Calculated properties

Task: estimate the hybrid DFT (HSE06) result for Ga8Al7PbAs15S [Cm].
Answer: magnetic moment 0.00 Bohr magnetons per atom

Task: estimate the hybrid DFT (HSE06) result for AlCrO3 [C2/c].
Answer: magnetic moment 0.00 Bohr magnetons per atom

Task: estimate the DFT (r2SCAN) result for PbMoO4 [I41/amd].
Answer: magnetic moment 0.00 Bohr magnetons per atom

Q: What does hybrid DFT (HSE06) give for Cu2Al2TeSe3 [C2]?
A: The magnetic moment is 0.00 Bohr magnetons per atom.

Q: What does DFT (r2SCAN) give for Be2Ti3N4 [R-3m]?
A: The magnetic moment is 0.00 Bohr magnetons per atom.

Task: estimate the DFT (r2SCAN) result for Sc4Zr2SiN8 [C2/m].
Answer: magnetic moment 0.00 Bohr magnetons per atom

Task: estimate the DFT (r2SCAN) result for LuNpO4 [R-3m].
Answer: magnetic moment 0.33 Bohr magnetons per atom

Task: estimate the DFT (r2SCAN) result for Co3Pt [P21/m].
Answer: magnetic moment 1.49 Bohr magnetons per atom

Q: What does DFT (r2SCAN) give for ThRuC2 [P41]?
A: The magnetic moment is 0.00 Bohr magnetons per atom.

Q: What does r2SCAN+rVV10 give for K3O [P63/mcm]?
A: The magnetic moment is 0.00 Bohr magnetons per atom.

Task: estimate the optB86b-vdW result for BiSn5Se6 [P21/m].
Answer: magnetic moment 0.00 Bohr magnetons per atom

Q: What does DFT (r2SCAN) give for CeRh2As [Pnma] (remark: the magnetic order is undecided)?
A: The magnetic moment is 0.13 Bohr magnetons per atom.

Q: What does rev-vdW-DF2 give for MoBSe3 [P-3m1]?
A: The magnetic moment is 0.00 Bohr magnetons per atom.

Task: estimate the HSE06+D3 result for GaSi3Se [R3m].
Answer: magnetic moment 0.00 Bohr magnetons per atom

Q: What does DFT (r2SCAN) give for Ba6Sr7Hg(O2)14 [P-1]?
A: The magnetic moment is 0.00 Bohr magnetons per atom.

Task: estimate the r2SCAN+rVV10 result for InNbO3 [R-3].
Answer: magnetic moment 0.00 Bohr magnetons per atom

Task: estimate the r2SCAN+U result for ZrMoO4 [I41/amd].
Answer: magnetic moment 0.33 Bohr magnetons per atom

Q: What does r2SCAN+rVV10 give for LiScS2 [Pmmn]?
A: The magnetic moment is 0.00 Bohr magnetons per atom.

Task: estimate the DFT (r2SCAN) result for Ba2HoBiO6 [R-3] (remark: 4f moments left out).
Answer: magnetic moment 0.00 Bohr magnetons per atom

Task: estimate the r2SCAN+U+rVV10 result for CuGe2O5 [P21/m].
Answer: magnetic moment 0.00 Bohr magnetons per atom

Task: estimate the DFT (r2SCAN) result for K4Ba4Bi4HfSn3O24 [Fmmm].
Answer: magnetic moment 0.00 Bohr magnetons per atom

Task: estimate the DFT (r2SCAN) result for HfZrSi2O8 [I-4m2].
Answer: magnetic moment 0.00 Bohr magnetons per atom

Task: estimate the DFT (r2SCAN) result for Li5Mo7N12 [Cmc21].
Answer: magnetic moment 0.00 Bohr magnetons per atom

Q: What does DFT (r2SCAN) give for Zr6ZnN [P-1]?
A: The magnetic moment is 0.00 Bohr magnetons per atom.

Task: estimate the DFT (r2SCAN) result for Ca2Pd6B [Fm-3m].
Answer: magnetic moment 0.00 Bohr magnetons per atom

Q: What does DFT (r2SCAN) give for BaNi5Ge3 [Cmcm]?
A: The magnetic moment is 0.00 Bohr magnetons per atom.

Task: estimate the r2SCAN+rVV10 result for Be2SnGe2As2Te [P-4m2].
Answer: magnetic moment 0.00 Bohr magnetons per atom

Task: estimate the r2SCAN+rVV10 result for WF5 [P-1].
Answer: magnetic moment 0.00 Bohr magnetons per atom

Task: estimate the DFT (r2SCAN) result for Na2MgGeO4 [Pc].
Answer: magnetic moment 0.00 Bohr magnetons per atom

Q: What does BEEF-vdW give for L12 ScGa3 [Pm-3m]?
A: The magnetic moment is 0.00 Bohr magnetons per atom.

Task: estimate the DFT (r2SCAN) result for BaBe2WN4 [P31c].
Answer: magnetic moment 0.00 Bohr magnetons per atom

Q: What does DFT (r2SCAN) give for Ag2CdSiSeS3 [Cm]?
A: The magnetic moment is 0.00 Bohr magnetons per atom.